diamond cubic Si (Fd-3m), Sb on Si's site next to interstitial C, charge +2, spin 1/2, about Cs symmetry, nucleus: Si with 1 C at 1.82 Å, 2 Si at 2.33 Å and 1 Sb at 2.68 Å, 1.82 Å from the atom with the most spin by PBEsol on HSE06 geometries (remark: another electronic state than HSE06's) => site spin magnetisation (Voronoi-cell integration) 0.014 electrons